DFT results

PBEsol predicts that Ni replacing Si at the Σ11 (113)[1-10] STGB in fluorite-structure CoSi2 (one solute per 0.94 nm² of boundary area) (remark: not checked against measurements) has an E_seg at the most stable segregation site, relative to a substitutional site in bulk CoSi2 (negative if bound) of -1.42 eV.
r²SCAN predicts that S replacing Si at the coincidence-lattice interface between Si-terminated CoSi2(111) and Ta-terminated TaN(0001) in the WC structure (on the most open Si position, 1 solute per 0.86 nm², 7:12 surface-cell ratio, 10.9° in-plane rotation, TaN under -2.2% and -2.2% strain) (remark: not checked against measurements; an idealized interface, with no sites tried inside the TaN) has a solute binding energy relative to a substitutional site in bulk CoSi2, negative if bound of -0.88 eV.